Calculated properties

* AlB2N3 in P3m1, (11-20) surface, 8.2 Å film: HSE06@PBE computed smallest direct gap 3.785 eV